Computed values

| crystal | case | theory | remark | energy of the transition state relative to the gas-phase reactant [eV] |
|---|---|---|---|---|
| loss of one H atom from adsorbed N2H4 to the Mo(110) surface, leaving NH2NH* and H*, at a NH precoverage of 12.5 per nm² | slab area 1.12 × 10⁻¹⁴ cm² per cell | RPBE//rev-vdW-DF2 | the barrier may be too high, as the path starts above the reactants' lowest state; any barrier to entering the layer is left out | 1.50 |